Computed values

Q: What does DFT (PBEsol) give for TaAl2 [Cmmm] (constrained to the TaZn2 lattice)?
A: The nearest-neighbor distance averaged over all atoms is 2.672 Å and the average of the 12 shortest interatomic distances from the Al site is 2.767 Å.

Task: estimate the DFT (PBEsol) result for GeSiCSn [R3m] (under +3% shear between [1-100] and [11-20]).
Answer: nearest-neighbor distance averaged over all atoms 2.088 Å, shortest center-to-vertex distance in the Si coordination polyhedron 1.889 Å and largest Si–ligand distance in the first coordination shell 1.889 Å

Task: estimate the DFT (PBE) result for PtPd [P4/mmm] (constrained to the PtAu lattice).
Answer: nearest-neighbor distance averaged over all atoms 2.841 Å and average of the 12 shortest interatomic distances from the Pd site 2.870 Å

Q: What does DFT (PBE) give for NiPt [P4/mmm] (constrained to the NiFe lattice)?
A: The nearest-neighbor distance averaged over all atoms is 2.515 Å and the average of the 12 shortest interatomic distances from the Pt site is 2.520 Å.